Simulation summary

r2SCAN+rVV10 gives the reaction O-[C3H9Si]* + Cu(hfac)2 → O-Cu(hfac)* + [C3H9Si]hfac (Cu(hfac)2 = bis(hexafluoroacetylacetonato)copper) at a full inhibitor layer of (dimethylamino)trimethylsilane (bound by SiMe3(NMe2) + H* → SiC3H9* + C2H7N; 2.8 per nm²) on a-SiO2 slab with 4.1 surface OH per nm² (1.45 nm² periodic slab model) (remark: not checked against measurements; crowded by its periodic images; one patch of a glass that a learned potential made; the slab has a lower form) an activation barrier (from the adsorbed state) of 2.59 eV.